| Formula | Space group | Case | Method | Remark | Result |
|---|---|---|---|---|---|
| Nb3Co2NiSi3 | P3m1 | +2% uniaxial deformation along [0001] | DFT (PBEsol) | - | optical reflectance for 589 nm light 53.86 %; 589 nm refractive index 4.882; 589 nm extinction coefficient 2.779; 193 nm refractive index 1.453; 193 nm extinction coefficient 2.625 |
| Hg4P6N12O | I-43m | - | HSE06 hybrid DFT | - | theoretical minimum vertical band gap 2.416 eV |
| Mg3WN4 | C2/m | -0.5% biaxial strain in the (001) plane | mBJ | - | hole conductivity effective mass (directional harmonic mean) 0.920 m0 |
| Ag3SeO3F3 | R3 | - | AM05 | - | E_form -0.8 eV/atom |
| TiPt4S4Se6 | P3m1 | shear strain of +4.5% between the [1-100] and [0001] directions | r²SCAN+D3(BJ) | - | average nearest-neighbor distance 2.462 Å; minimum distance from S to its nearest neighbors 2.400 Å; longest S–X distance (X = first-shell neighbor) 2.448 Å |
| AgCd2InS4 | I-42m | - | r2SCAN meta-GGA | - | C13 54.18 GPa; C33 71.04 GPa; C44 23.54 GPa; Voigt-Reuss-Hill Poisson ratio ν_VRH 0.378; vL (polycrystal) 4.125 km/s; speed of sound (shear waves, polycrystal) 1.826 km/s |
| ScB2N3 | P63/m | - | r²SCAN+SOC | - | CBM effective mass 0.44 m0 |
| Mn2IrCo2PdGa2 | P-4m2 | pressurized to 8 GPa | DFT (PBEsol) | - | density of states within about 0.2 eV of the Fermi energy 0.408 states/eV per atom; spin polarisation near the Fermi level 50.16 %; largest single-site spin moment (m_max) 3.075 μB |
| Cd3MgS2Te2 | R3m | - | MACE-MPA-0 (machine-learned potential) | without LO-TO splitting | highest-frequency Γ mode without LO–TO splitting 318 cm^-1 |
| GdAg2In | Fm-3m | +6.75% shear strain between [110] and [001] | WC | - | theoretical bandgap energy 0.0 eV |
| La2Ir4GaSi3 | P-4m2 | - | DFT (PBEsol) | - | density of states within about 0.2 eV of the Fermi energy 0.604 states/eV per atom; Hill-averaged shear modulus GH 59.97 GPa; VRH-averaged elastic modulus E 161.5 GPa; C11 238.6 GPa; C12 155.2 GPa; C13 131.4 GPa |
| Sc2S3 | Fddd | +2.4% biaxial strain parallel to (001) | r2SCAN meta-GGA | - | volume 22 Å³ per atom |
| Sc3RuIr2In3 | P-62m | - | r2SCAN meta-GGA | - | E_form -0.7 eV/atom |
| Cs2SnIClBr2 | Pm | - | HSE06 hybrid DFT | - | theoretical bandgap energy 1.1 eV |
| monoclinic CaGe2O5 | - | shear strain of +5.4% between the [100] and [010] directions | PBEsol0 | - | theoretical minimum vertical band gap 5.285 eV |
| CI2Se4 | Pna2_1 | pressurized to 2 GPa | r²SCAN+rVV10 | - | CBM effective mass 0.40 m0 |